interface between Pb(111) and Ta2O5(110) | r²SCAN+rVV10 with HSE06 band edges | Schottky barrier height for electrons: 1.93 eV
TiB2 on 3C-SiC(001) | r²SCAN with HSE06 band edges (remark: this method failed its lab check) | Schottky barrier height for electrons: -0.35 eV | Schottky barrier height for holes: 2.57 eV
H-terminated diamond(100)/ZrCr2 interface | r²SCAN with HSE06 band edges (remark: this method failed its lab check) | Schottky barrier height for electrons: 3.49 eV | Schottky barrier height for holes: 1.80 eV
1L WSSe (Se side down) in contact with Sb(0001) | r²SCAN+rVV10 with HSE06 band edges (remark: this method failed a lab check: a barrier's change between two contacts, against spectra) | Schottky barrier height for electrons: 0.791 eV | Schottky barrier height for holes: 1.139 eV
interface between Tl(0001) and rutile-type GeO2(110) | r²SCAN+rVV10 with HSE06 band edges | Schottky barrier height for electrons: 0.39 eV
interface between Tl(0001) and Li2SiO3(100) | r²SCAN+rVV10 with HSE06 band edges | Schottky barrier height for electrons: 3.32 eV
P6422 TaSi2(10-10) on Pm-3m SrTiO3(110) | r²SCAN+rVV10 with HSE06 band edges (remark: this method failed a lab check: a barrier's change between two metals on one substrate) | Schottky barrier height for electrons: 0.10 eV | Schottky barrier height for holes: 3.24 eV
a-Hf0.6Si0.4O1.45N0.36/GaN gate stack | r²SCAN with hybrid band edges (remark: a learned potential made the glass; this method failed a lab check: barrier for electrons) | Ec(insulator) - Ec(semiconductor): 2.263 eV